1. IGZO [No. 10], Ti on the Ga site (Ti(Ga)), Ga and Zn ordered in rows, charge +1, atom: Ga with 4 O at 1.87 to 1.88 Å, 3.2 Å from the defect: PBEsol ΔSCF on r²SCAN geometries (remark: such values missed their lab check, which had only other elements) ΔBE(Ga 2p) vs. defect-free bulk 0.47 eV
2. amorphous gallium-zinc oxide (5:1 Ga:Zn), Ga atom (neighbours O at 1.82, 1.84, 1.85 and 1.85 Å; nearest metal Ga at 3.07 Å), pristine, quenched model 1: HSE06 ΔSCF on r²SCAN geometries (remark: not checked against measurements; a learned potential made the glass) Ga 2p core-level binding energy shift relative to the Ga average in the defect-free film 0.23 eV